{"compound": "BaSi2", "space_group": "P4332", "system": "(001) surface, 5.0 Å film", "method": "DFT-LDA", "calculated bandgap energy [eV]": 0.00, "observed": "bulk BaSi2 (orthorhombic BaSi2 type, Pnma): band gap = 1.3 eV (300 K, indirect)"}
{"compound": "Zr2TiN", "space_group": "Immm", "method": "DFT (PBEsol)", "formation enthalpy [eV per atom]": -1.04}
{"compound": "ZrPd2In", "space_group": "Fm-3m", "system": "(110) surface, 9.2 Å film", "method": "MS-PBEl", "density of states within about 0.2 eV of the Fermi energy [states/eV per atom]": 0.643}
{"compound": "AlAuTi (112̄0)", "space_group": "P6̄m2, no. 187", "system": "8.7 Å film", "method": "DFT (PBEsol)", "surface energy γ [J/m²]": 1.85}
{"compound": "Ta3Mo4", "space_group": "R-3m", "system": "(0001) surface, 19.5 Å film", "method": "r²SCAN+SOC", "work function φ [eV]": 3.91}
{"compound": "ordered PbS₀.₂₅Se₀.₂₅Te₀.₅ (010)", "space_group": "C2/m, no. 12", "system": "6.6 Å film", "method": "HSE06 hybrid DFT", "VBM depth below vacuum [eV]": 4.63}
{"compound": "BiGaZr₆", "space_group": "Pm3̄, no. 200", "system": "Hf replacing Zr, 1 in 24", "method": "BEEF-vdW", "remark": "doubtful: it includes the strain energy of another functional's geometry", "energy of substitution [eV]": 0.23}
{"compound": "ordered Al₀.₇₅Ga₀.₂₅Sb₀.₂₅As₀.₇₅", "space_group": "R3m, no. 160", "method": "DFT-LDA", "V/N [Å³/atom]": 23.8}
{"compound": "TiVAs", "space_group": "P4/nmm", "method": "r²SCAN+D3(BJ)+SOC", "density of states within about 0.2 eV of the Fermi energy [states/eV per atom]": 0.727}
{"compound": "ZnCaP (001)", "space_group": "C2/m, no. 12", "system": "18.8 Å film", "method": "r2SCAN meta-GGA", "calculated direct band gap [eV]": 1.128}
{"compound": "CuPtTe₄", "space_group": "P2/m, no. 10", "system": "Ag replacing Cu, 1 in 8", "method": "DFT (PBEsol)", "energy of substitution [eV]": 0.10}
{"compound": "Ag₅ScY₄ (101)", "space_group": "P4/mmm, no. 123", "system": "10.3 Å film", "method": "DFT-LDA", "remark": "doubtful: it includes the strain energy of another functional's geometry", "surface energy γ [J/m²]": 1.54}
{"compound": "Sn4SeS3", "space_group": "P1", "method": "r²SCAN+rVV10", "mean bond length at the Se site for 3-fold coordination [angstrom]": 2.762}
{"compound": "Cd₂RaP₂ (100)", "space_group": "I4/mmm, no. 139", "system": "8.5 Å film", "method": "r2SCAN meta-GGA", "calculated direct band gap [eV]": 0.279}
{"compound": "NiPd₅ (110)", "space_group": "P4/mmm, no. 123", "system": "7.7 Å film", "method": "HISS", "calculated bandgap energy [eV]": 0.00}
{"compound": "ordered CaZnSi₀.₅Ge₀.₅", "space_group": "P6̄m2, no. 187", "system": "neutral vacancy on the Ge sublattice, 24-atom cell, from the pure elements", "method": "DFT-LDA", "remark": "doubtful: it includes the strain energy of another functional's geometry", "energy of formation [eV]": 2.43}
{"compound": "Ga₄In₂Te₅Se", "system": "neutral vacancy on the Te sublattice (site 5 of 5) in a sheet, 36-atom cell, from the pure elements", "method": "DFT-LDA", "remark": "doubtful: it includes the strain energy of another functional's geometry", "energy of formation [eV]": 2.43}
{"compound": "CuBC4N4", "space_group": "P-43m", "method": "DFT (PBEsol)", "median photon energy of the optical transitions [eV]": 7.080}
{"compound": "Ga₄SrO₇", "space_group": "Pmn2₁, no. 31", "system": "neutral vacancy on the O sublattice (site 4 of 4), 48-atom cell", "method": "r2SCAN meta-GGA", "calculated largest E_g near the Fermi energy [eV]": 2.903, "calculated highest occupied to lowest unoccupied eigenvalue gap [eV]": 2.903}
{"compound": "Mo₂W₃Ta₃ (010)", "space_group": "Immm, no. 71", "system": "11.3 Å film", "method": "PET-OMat-S (machine-learned potential)", "surface energy γ [J/m²]": 2.85}
{"compound": "ordered Hf₁.₇₅Ti₀.₂₅Sn", "space_group": "C2/m, no. 12", "method": "optB88-vdW", "density of states within about 0.4 eV of the Fermi energy [states/eV per atom]": 0.706}
{"compound": "Li2O", "space_group": "Fm-3m", "system": "P substituting for O, 1 in 16", "method": "WC", "remark": "doubtful: it includes the strain energy of another functional's geometry", "energy of substitution [eV]": 7.30}
{"compound": "Al₂TiSr₃O₉", "space_group": "P3̄m1, no. 164", "system": "neutral vacancy on the Sr sublattice (site 1 of 2), 45-atom cell", "method": "HSE06 hybrid DFT", "density of states within about 0.4 eV of the Fermi energy [states/eV per atom]": 0.452}
{"compound": "ZnTi₈Sb₂", "space_group": "C2/m, no. 12", "method": "PET-MAD-S 1.6 (machine-learned potential)", "remark": "without LO-TO splitting", "highest Γ-point phonon frequency [cm-1]": 276}